Calculated properties

- Ge + Au system (two neutral atoms in free space), lowest-energy state found, ratio of the interatomic potential to the unscreened nuclear repulsion: scalar-relativistic r2SCAN (remark: not checked against measurements) interatomic screening function at 1.4 Å separation 0.00112, interatomic screening function at 1.5 Å separation 0.000700, interatomic screening function at 1.6 Å separation 0.000403, interatomic screening function at 1.8 Å separation 5.07e-05, interatomic screening function at 2 Å separation -0.000115, interatomic screening function at 2.2 Å separation -0.000184
- La + Au system (two neutral atoms in free space), lowest-energy state found, ratio of the interatomic potential to the unscreened nuclear repulsion: scalar-relativistic r2SCAN (remark: not checked against measurements) interatomic screening function at 0.4 Å separation 0.0572, interatomic screening function at 0.45 Å separation 0.0450, interatomic screening function at 0.5 Å separation 0.0362, interatomic screening function at 0.6 Å separation 0.0240, interatomic screening function at 0.7 Å separation 0.0161, interatomic screening function at 0.8 Å separation 0.0111
- S + La system (two neutral atoms in free space), lowest-energy state found, ratio of the interatomic potential to the unscreened nuclear repulsion: scalar-relativistic r2SCAN (remark: not checked against measurements) interatomic screening function at 0.6 Å separation 0.0413, interatomic screening function at 0.7 Å separation 0.0289, interatomic screening function at 0.8 Å separation 0.0212, interatomic screening function at 0.9 Å separation 0.0161
- an isolated pair of neutral Cr and Cs atoms, lowest electronic state found, the interaction energy over the bare nuclei's repulsion: scalar-relativistic r2SCAN (remark: not checked against measurements) interatomic screening function at 0.3 Å separation 0.130, interatomic screening function at 0.35 Å separation 0.103, interatomic screening function at 0.4 Å separation 0.0827, interatomic screening function at 0.45 Å separation 0.0671, interatomic screening function at 0.5 Å separation 0.0538, interatomic screening function at 0.6 Å separation 0.0350
- C + Te system (two neutral atoms in free space), lowest-energy state found, ratio of the interatomic potential to the unscreened nuclear repulsion: scalar-relativistic r2SCAN (remark: not checked against measurements) interatomic screening function at 1.6 Å separation -0.000917, interatomic screening function at 1.8 Å separation -0.00185
- Zr + Ba system (two neutral atoms in free space), lowest-energy state found, ratio of the interatomic potential to the unscreened nuclear repulsion: scalar-relativistic r2SCAN (remark: not checked against measurements; r2SCAN's free Zr atom has a configuration that isn't the lowest in CCSD(T)) interatomic screening function at 1.8 Å separation 0.000607, interatomic screening function at 2 Å separation 0.000247, interatomic screening function at 2.2 Å separation 5.94e-05, interatomic screening function at 2.4 Å separation -4.39e-05, interatomic screening function at 2.6 Å separation -9.44e-05
- Li + Pb system (two neutral atoms in free space), lowest-energy state found, ratio of the interatomic potential to the unscreened nuclear repulsion: scalar-relativistic r2SCAN (remark: not checked against measurements; lacks spin-orbit coupling, which matters here) interatomic screening function at 1.3 Å separation 0.00481, interatomic screening function at 1.4 Å separation 0.00359, interatomic screening function at 1.5 Å separation 0.00257, interatomic screening function at 1.6 Å separation 0.00175, interatomic screening function at 1.8 Å separation 0.000549, interatomic screening function at 2 Å separation -0.000223
- In + I system (two neutral atoms in free space), lowest-energy state found, ratio of the interatomic potential to the unscreened nuclear repulsion: scalar-relativistic r2SCAN (remark: not checked against measurements) interatomic screening function at 2.4 Å separation -0.000190
- an isolated pair of neutral Fe and Au atoms, lowest electronic state found, the interaction energy over the bare nuclei's repulsion: scalar-relativistic r2SCAN (remark: not checked against measurements) interatomic screening function at 1.4 Å separation 0.00119, interatomic screening function at 1.5 Å separation 0.000783, interatomic screening function at 1.6 Å separation 0.000469, interatomic screening function at 1.8 Å separation 9.07e-05, interatomic screening function at 2 Å separation -9.45e-05, interatomic screening function at 2.2 Å separation -0.000177
- Fe + Ge system (two neutral atoms in free space), lowest-energy state found, ratio of the interatomic potential to the unscreened nuclear repulsion: scalar-relativistic r2SCAN (remark: not checked against measurements) interatomic screening function at 2 Å separation -0.000358
- an isolated pair of neutral C and Mg atoms, lowest electronic state found, the interaction energy over the bare nuclei's repulsion: scalar-relativistic r2SCAN (remark: not checked against measurements) interatomic screening function at 0.3 Å separation 0.234, interatomic screening function at 0.35 Å separation 0.192, interatomic screening function at 0.4 Å separation 0.158, interatomic screening function at 0.45 Å separation 0.129, interatomic screening function at 0.5 Å separation 0.106, interatomic screening function at 0.6 Å separation 0.0725
- B + Xe system (two neutral atoms in free space), lowest-energy state found, ratio of the interatomic potential to the unscreened nuclear repulsion: scalar-relativistic r2SCAN (remark: not checked against measurements) interatomic screening function at 2.8 Å separation 5.26e-06, interatomic screening function at 3 Å separation -2.18e-05